Calculated properties

C-doped GaP (F-43m, 6.25% of P sites substituted, 1.5×10²¹ cm⁻³), periodic neutral impurities, r2SCAN lattice of the undoped host, spin-orbit coupling neglected by TASK on r²SCAN geometries (remark: not checked against measurements) -> M$_{rms}$·V$_{cell}$ for dopant scattering of holes (q = 0.81 Å⁻¹, states 0.29 eV from E$_v$) 8 eV Å³
Si (Fd-3m) doped with 1.56 at.% substitutional Be (7.7×10²⁰ cm⁻³), periodic neutral impurities, r2SCAN lattice of the undoped host, spin-orbit coupling neglected by TASK on r²SCAN geometries (remark: not checked against measurements) -> M$_{rms}$·V$_{cell}$ for dopant scattering of holes (q = 0.58 Å⁻¹, states 0.29 eV from E$_v$) 110 eV Å³